Computed values

r2SCAN run on Fe₅Ni₂ [I4/mmm, no. 139] finished: computed energy band gap = 0.0 eV
r2SCAN run on monetite (CaHPO₄) [P1, no. 1] finished: computed energy band gap = 6.2 eV
r2SCAN run on Na₃BeH₅ [I4/mcm, no. 140] finished: computed energy band gap = 4.4 eV
HSE06 run on C2SF6 [P21/m] finished: computed energy band gap = 6.5 eV
r2SCAN run on Heusler LiNi2Ge [Fm-3m] finished: computed energy band gap = 0.0 eV
HSE06 run on GePN₃ [P2₁, no. 4] finished: computed energy band gap = 5.5 eV
HSE06 run on MgAl₂Te₂S₂ [R3̄m, no. 166] finished: computed energy band gap = 3.1 eV
HSE06 run on Bi₃AlSb₂O₁₁ [Pc, no. 7] finished: computed energy band gap = 4.3 eV